r2SCAN gives In substituting for Ga (site 4 of 4) in Ga8P7As in Fmm2 (1 in 24) a substitutional energy of 0.44 eV.
HSE06 gives a Pd substitutional on Al in 3C-AlN (1 out of 27) a substitutional energy of 7.12 eV.
r2SCAN gives an Ag substitutional on Au (site 4 of 4) in intermetallic Au9CuIn2 in P4/mmm (1 out of 18) a substitutional energy of -0.04 eV.
rVV10 gives Cl substituting for Se (site 4 of 4) in HfZr2TaSe8 in C2/m (1 in 16) a substitutional energy of -0.85 eV.
r2SCAN predicts that a Cr substitutional on In in intermetallic Pd3In in Pm-3m (1 out of 8) (remark: doubtful) has a substitutional energy of 1.31 eV.
PET-OMAD-S (machine-learned potential) predicts that Hf substituting for Ca in CaCu3 in R-3m (1 in 8) has a substitutional energy of 1.07 eV.
SevenNet-l3i5 (machine-learned potential) predicts that N substituting for O in Na2LaO6I in R-3 (1 in 18) has a substitutional energy of 4.58 eV.
r2SCAN gives a Si substitutional on As in copper hafnium arsenide (Cu2HfAs2) in P-3m1 (1 out of 18) a substitutional energy of 0.46 eV.
r²SCAN+SOC gives a P substitutional on C (site 1 of 3) in tantalum niobium carbide (Ta4Nb2C3) in P3m1 (1 out of 12) (remark: doubtful: it includes the strain energy of another functional's geometry) a substitutional energy of 2.16 eV.
r²SCAN+SOC predicts that a Ba substitutional on Sr in intermetallic Sr3Rh2Zn in R-3c (1 out of 12) (remark: doubtful: it includes the strain energy of another functional's geometry) has a substitutional energy of 0.00 eV.
r2SCAN predicts that a Fe substitutional on Rh (site 1 of 2) in intermetallic NbRh in Pmma (1 out of 12) has a substitutional energy of 1.78 eV.
vdW-DF3-opt1 predicts that Zr substituting for Ta in TaCo2Cu in P4/mmm (1 in 8) (remark: doubtful: it includes the strain energy of another functional's geometry) has a substitutional energy of -0.32 eV.